First-principles data

ZrMoWO₈ (space group #8), +0.75% uniaxial strain along [010]
functional: HSE06
m_e*: 0.86 m₀

RbZnInCl₆ (space group #149)
functional: HSE06
m_e*: 0.64 m₀

Ca4Mg2As2BiSb (space group Cm), +1% uniaxial strain along [001], other dimensions held
functional: LDA
remark: doubtful
m_e*: 0.14 m₀

zinc thioaluminate (space group #164)
functional: rev-vdW-DF2
m_e*: 0.59 m₀

LiNbRuGe (space group #216)
functional: GAM
m_e*: 0.39 m₀

Al4Te3Se3 (space group Cm)
functional: r²SCAN
remark: doubtful
m_e*: 0.43 m₀

SrAg₂F₈ (space group #97)
functional: LDA
m_e*: 3.05 m₀

RbLiPbF₆ (space group #149), on the lattice of RbLiGeF6
functional: r²SCAN
m_e*: 1.04 m₀

C₆H₆N₄O₂ (space group #2), +3% biaxial strain in the (001) plane
functional: r2SCAN+D3(BJ)
remark: doubtful
m_e*: 3.60 m₀

CsHBr₂ (space group #140)
functional: WC
m_e*: 0.33 m₀

chalcopyrite CuAlSe2 (space group I-42d)
functional: LDA
m_e*: 0.12 m₀

ordered Hg₀.₂Cd₀.₈Te (space group #160)
functional: LDA
remark: doubtful: the gap is so narrow that the bands may be inverted
m_e*: 0.03 m₀